When gaseous Mo(C4H6) (name: (butadiene)molybdenum) is calculated with B2GP-PLYP-D3(BJ)//ωB97X-D3(BJ) (remark: not checked against measurements; a ground state's spin is unsure; this method's vertical and adiabatic electronic energies are in an impossible order, so at least one is poor), the vertical EA is 0.59 eV and the adiabatic EA is 0.45 eV.